Simulation summary

At the CCSD(T)//ωB97X-D3(BJ) level, the gas-phase reaction BH(CH3)2 + H2 → BH2CH3 + CH4 shows a reaction enthalpy ΔH_r (298 K) of -4.0 kJ mol⁻¹. According to DFT (PBEsol), the band of the Ge-B stretch of BH2 bonded to two Ge (the lower in wavenumber of 2 such; one mode per cell) at the reacting site after the step BH3(g) → BH2* + H* (at the two atoms of one dimer (bare Ge and bare Ge)) on clean Si(001)-2×1 (2.4 nm² cell) (remark: the product may have lower forms) has a ⟨d⟩ of the stretching bonds of 2.170 Å. At the DFT (r2SCAN) level, the (As_Si + Ti_Si) complex in 4H-silicon carbide (most favourable atomic arrangement for each defect charge) (remark: the pair may not be bound; not checked against measurements) shows a lowest principal value of the force dipole tensor at defect charge q = +1, Fermi level at the top of the valence band (positive when it dilates the crystal) of 4.8 eV, a P_2 (principal elastic dipole components ordered P_1 ≤ P_2 ≤ P_3, positive = expansive), q = +1, E_F = E_VBM of 13.2 eV and a largest principal value of the elastic dipole tensor in charge state +1 with the Fermi level at the VBM (positive for lattice expansion) of 13.5 eV. According to hybrid DFT (HSE06), V_O–S complex near the a-Al2O3/a-In3GaZn2O8 interface (0.4 Å from interface 1 on the amorphous Al2O3 side) (remark: one site in one model; a metastable level; the glass itself may hold the carrier; the passivant doesn't stay bonded at the defect; includes a wider rearrangement of the stack; its depth differs with its charge; this method missed its lab check) has a thermodynamic charge-state transition energy (+5/+4) measured from the valence band top of amorphous In3GaZn2O8 of 0.88 eV. At the r²SCAN+rVV10 level, a free-standing (001) slab of antipolar orthorhombic (Pbca) ZrO2 with 6 cation layers (indices based on a 10.1 × 5.3 × 5.1 Å unit cell, F substituted for 2 O per 53 Å² on each face, 2 F per O removed) (remark: the same calculation in HSE06 missed its lab check; the k-mesh can miss a band edge) shows an ionization energy from the bulk VBM averaged over both surfaces of 8.41 eV. At the r²SCAN molecular dynamics level, the nitrogen recoil atom in Si3N4 (silicon nitride) (β-Si3N4, site on a 3-fold axis, CN = 3 (Si), 182 atoms, T = 0 K, recoil along the Miller–Bravais direction [-0.96 1 -0.04 0.97], 15° from the closest bond vector, passing 0.5 Å from the Si atom 1.7 Å along the path) shows a maximum displacement of the primary knock-on atom after a recoil of 35.7 eV of 1.90 Å, a maximum displacement of the primary knock-on atom after a recoil of 39.1 eV of 2.33 Å and a maximum displacement of the primary knock-on atom after a recoil of 42.8 eV of 3.01 Å. At the DFT (r2SCAN) level, an O atom (bonded to 1 In, 1 Ga and 1 Zn; 3.95 Å from the defect) at an O vacancy holding one H (charge -1; as H on metal; the missing O was bonded to 2 In and 2 Zn; nearest metals In at 2.2 Å, In at 2.3 Å, Zn at 2.4 Å, Ga at 2.9 Å and Zn at 3.0 Å) in amorphous In-Ga-Zn oxide (In:Ga:Zn = 2:1:3) (remark: not checked against measurements; a learned potential made the glass; it may ionize in a larger cell; metals trap two of the electrons, and in HSE06 such forms are almost never as stable as charge +1; without the cell's charged background, about 0.2 eV higher per unit of positive charge; with the core hole its sign may differ) shows a ΔE_B(O 1s, initial state) with respect to the pristine-film O average of 0.07 eV and an initial-state O 1s core-level binding energy shift relative to the same atom in the defect-free structure of 0.02 eV. At the rev-vdW-DF2//r²SCAN+rVV10 level, the ligand transfer F* + AlCl(CH3)2 → CH3* + AlFCl(CH3), which hands CH3 to a top Al atom (originally bonded to 5 F) on (11-20) facet of α-AlF3 (lateral cell area of 1.39 nm²) (remark: r2SCAN+rVV10 missed its lab check on barriers; a higher saddle may lie on the way; a lower path may exist) shows an activation energy from the adsorbed state of 0.42 eV, a TS energy relative to separated reactants of -1.58 eV and a backward barrier from the adsorbed product state of 0.61 eV. According to r²SCAN on HSE06 geometries, the (Al_Si + Ti_Hf) complex in HfSiO4 (hafnium silicate) (space group I41/amd) (charge +2, spin 3/2, about C1 symmetry, nucleus: O with 1 Al at 1.81 Å and 2 Hf at 2.20 to 2.37 Å, with the most spin) has an eQV_zz/h at the ¹⁷O nucleus of -11.8 MHz and a net unpaired spin inside the atomic Voronoi polyhedron of 0.707 electrons. According to DFT (r2SCAN), CoFe (equiatomic iron-cobalt) (space group Pm-3m) (tensile axis ∥ [110], all other σ_ij = 0) has a tensile stress (true) at 1% extension of 3.21 GPa, a tensile stress (true) at 2.5% extension of 7.77 GPa, a tensile stress (true) at 5% extension of 14.8 GPa, a tensile stress (true) at 7.5% extension of 21.1 GPa, a tensile stress (true) at 10% extension of 26.5 GPa and a tensile stress (true) at 12.5% extension of 31.1 GPa. At the HSE06 ΔSCF on r²SCAN+rVV10 geometries level, a Mo atom (bonded to 6 F, and to O of the surface) of intact adsorbed MoF6 on fluorinated (001)-oriented m-HfO2 slab with 7.6 bridge-bonded F atoms per nm² (0.95 nm⁻² coverage) (remark: its lab check passed, but had no case like this; one of several forms of this termination; the surface is metastable, as it has a lower form; partly dissociated, with a bond stretched by over 18%; its calibration, in a metal, may not carry over; at best metastable, as a reacted form is lower; less sure, as electrons probably drifted into a level that the hole pulls down; functionals disagree widely; less sure for a transition metal in a compound) shows an E_B(Mo 3d5/2) (adsorbate-free surface E_vac = 0, calibrated to one experimental line) of 242.34 eV. According to DFT (r2SCAN), a Si dangling bond (backed by two O and one Si) with added S near the interface of SiO2 on Si(001) (model 2) (0.9 Å from interface 1 on the amorphous SiO2 side) (remark: one site in one model; the defect moves or rebonds away from this site; the site was built around H, so may be tight; a lower structure may be missing; the passivant also bonds to other atoms; not checked against measurements) has an energy required to remove the S atom to a free neutral atom at fixed defect charge +1 of 0.58 eV. According to harmonic transition-state theory on rev-vdW-DF2, the dissociation of Rh(acac)3* into Rh(acac)2* and acac* on Rh(111) with 11.4 preadsorbed Al atoms per nm² (1.57 nm² cell, acac: acetylacetonate) (remark: this method missed its lab check on clean surfaces' barriers; the layer has a lower arrangement that the search missed; the barrier may be far too high, as the path may not begin at the reactant's lowest pose; the search may have missed a lower arrangement of the layer; the path may rise further; only an estimate, as no saddle converged; may be too fast, as any rise to the separated fragments isn't counted; further bonds break past the saddle) has a log10 of the reactive sticking coefficient at 300 °C of -3.2. According to TASK, gallium interstitial close to the amorphous Al2O3/amorphous InGa3Zn2O8 interface (amorphous Al2O3 layer, 5.2 Å away from interface 2, bonded to 4 oxygen atom(s) when the charge is +3 and 1 when it is +1) (remark: one site in one model; shallow levels aren't counted) has a stable charge state at the VBM of amorphous InGa3Zn2O8 of 3 e and an equilibrium defect charge in the n-type limit, E_F = E_C of amorphous InGa3Zn2O8 of 1 e. At the PBEsol on HSE06 geometries level, the (La_Zr + W_Hf) complex in ordered Hf0.5Zr0.5O2 (space group Pc) (polar orthorhombic phase, Hf and Zr in alternate (001) planes, charge -2, spin 3/2, about C1 symmetry, nucleus: Zr with 7 O at 2.05 to 2.22 Å, 3.48 Å from the atom with the most spin) shows a net unpaired spin inside the atomic Voronoi polyhedron of 0.017 electrons. At the DFT (r2SCAN) level, an O atom (bonded to 4 In; 2.99 Å from the defect) at an O vacancy (charge +2; the missing O was bonded to 4 In and 1 Zn; nearest metals Zn at 2.3 Å, In at 2.4 Å, In at 2.4 Å, In at 2.5 Å and In at 2.8 Å) in amorphous In-Zn-O with In:Zn = 2:1 (remark: not checked against measurements; a learned potential made the glass; includes a lasting rearrangement of the glass; without the cell's charged background, about 0.2 eV higher per unit of positive charge; with the core hole its sign may differ) shows a ΔE_B(O 1s, initial state) with respect to the pristine-film O average of 0.51 eV and an initial-state O 1s core-level binding energy shift relative to the same atom in the defect-free structure of 0.08 eV. At the optB88-vdW//rev-vdW-DF2 level, the reaction CH2C(C)CH* → CH2CC* + CH* on Al-terminated RuAl(100) precovered with 1.9 tmm per nm² (1.07 nm² cell, tmm: trimethylenemethane) (remark: the same calculation in rev-vdW-DF2 missed its lab check on clean surfaces' barriers; the barrier may be far too high, as the path may not begin at the reactant's lowest pose) shows a transition-state destabilization relative to the clean surface, both energies referenced to the gas (positive = less stable) of 0.06 eV. At the rev-vdW-DF2 level, the band of the bend of CH bonded to two C and Ru (mixed with the C-C stretch of CH bonded to two C and Ru; the 3rd highest in wavenumber of 6 such; 2 modes per cell) at the reacting site after the step RuCp2 → Ru(C5H5)* + C5H5* on bare Ir(111) surface (lateral cell size 1.0 nm²) (remark: not checked against measurements; the product may have lower forms) shows an IR intensity per cell with the field normal to the surface of 0.6 km/mol. At the rev-vdW-DF2 level, the reaction HBr* → Br* + H* on Si-terminated HfSi(210) (axes b < c < a) (remark: the saddle is mainly another motion than the bond's breaking) shows a d_TS(Br-H), breaking bond of 1.46 Å, an absolute value of the transition-state imaginary frequency, frozen slab of 243 cm⁻¹, a net charge on the adsorbate at the saddle point (Bader partitioning) of -0.03 e and a ZPE difference between transition state and initial state of -0.03 eV. According to ωB97M-V/SMD//B3LYP-D4, the aqueous cleavage of the Ge-O bond of GeH2(GeH3)-OH (a cluster model of germanium) by acid hydrolysis with H3O⁺ (associative pathway, 3 additional explicit waters, etchant concentration 1 mol/L) (remark: this method missed its lab check) has an electronic energy of the pre-reaction complex with respect to the separated reactants of -44.3 kJ mol⁻¹, an electronic energy of INT (adduct) relative to infinitely separated reactants of -44.4 kJ mol⁻¹ and a ΔE_el(separated reactants → product complex) of -44.5 kJ mol⁻¹. At the RPBE//rev-vdW-DF2 level, Mo(acac)3 adsorbed on Mo(110) precovered with 8.0 CO per nm² (1.75 nm² cell, acac: acetylacetonate) (remark: the same calculation in rev-vdW-DF2 missed its lab check on clean surfaces) shows an E_ads (negative if bound) of 2.61 eV and an adsorption energy penalty vs. the clean surface (positive = weaker binding) of 4.60 eV. At the DFT (r2SCAN) level, Ir self-diffusion along the coincidence interface of Ir(111) with bcc Ta(110) (6:5 coincidence cell, rotation angle 19.5°, Ta strained by 0.8% and -1.3%) (remark: this method missed its lab check; an idealized interface; metastable, as the host can rebuild around the defect; the defect probably lies lower away from the interface; may depend on the cell's width) shows a change in diffusion activation energy from bulk to boundary (direction of lowest activation energy) of -1.42 eV. According to RPBE//rev-vdW-DF2, C2H2 adsorbed on the Al/Cu-terminated (001) surface of η2-CuAl, indexed with b < c < a (remark: the same calculation in rev-vdW-DF2 missed its lab check on binding energies) has a ΔG_ads (harmonic approximation, 200 °C, 10 Pa) of -0.37 eV, a ΔG_ads (harmonic approximation, 300 °C, 10 Pa) of -0.12 eV and a ΔG_ads (harmonic approximation, 400 °C, 10 Pa) of 0.13 eV. At the PBEsol on HSE06 geometries level, Mg on Ga's site next to Zn on Ga's site in zinc-blende GaP (space group F-43m) (charge -1, spin 1/2, about Cs symmetry, nucleus: Mg with 4 P at 2.45 to 2.52 Å, part of the defect, 2.52 Å from the atom with the most spin) (remark: probably depends on the cell's size) shows a ²⁵Mg nuclear quadrupole coupling constant of 3.33 MHz and a net unpaired spin inside the atomic Voronoi polyhedron of 0.029 electrons.